First-principles data

Formula & Case & Functional & Remark & Interstitial segregation energy from bulk NiSi at the lowest-energy segregation site (negative if exothermic) [eV] \\
\hline
N in an interstitial site at the (101) twin boundary of MnP-structured NiSi & 1.01 nm² per solute atom & r²SCAN & not checked against measurements & -1.10 \\